Simulation summary

Si0.5Ge0.5(100) surface with OH on the dimer Si and H on the dimer Ge, in a zigzag pattern along each row, band of the torsion of CH3 bonded to N (mixed with the skeletal bend at Hf bonded to three N and O; 2 modes per cell) at the reacting site after the step O-H* + Hf(NMe2)4 → O-Hf(NMe2)3* + HNMe2, 1.2 nm² supercell | PBEsol (remark: one random arrangement of the alloy; the product may have lower forms) | harmonic vibrational frequency (intensity-weighted average): 261 1/cm
interstitial-type H defect near the boundary of non-crystalline HfO2 on non-crystalline In2O3, distance to interface 1 = 4.9 Å, in a-In2O3, CN(O) = 1 at q = +1, CN(In) = 1 at q = -1 | TASK (remark: one site in one model; shallow levels aren't counted) | Fermi-level-independent charge state in the band gap of amorphous In2O3: 1 e
CH3CH2OH on Ir(111) precovered with C5HF6O2 (hfac) at 1.9 per nm², 1.61 nm² cell, hfac: hexafluoroacetylacetonate | RPBE//rev-vdW-DF2 (remark: the same calculation in rev-vdW-DF2 missed its lab check on clean surfaces; the clean surface's cell may differ in width) | ΔΔE_ads vs. clean surface (positive = weaker binding): 0.40 eV
amorphous InGaZnO4 (cooled at 3 K/ps), In atom (bonded to 5 O; 2.63 Å from the defect) at interstitial H (charge -1; as a hydroxyl; nearest metals Ga at 2.3 Å, Zn at 2.4 Å, Zn at 2.5 Å, Zn at 2.6 Å and In at 2.6 Å) | r2SCAN (remark: such values missed their lab check, which had only other elements; a learned potential made the glass; it may ionize in a larger cell; metals trap two of the electrons, and in HSE06 such forms are almost never as stable as charge +1) | ¹¹⁵In quadrupole coupling C_Q (eQV_zz/h): -215 MHz | η (EFG): 0.50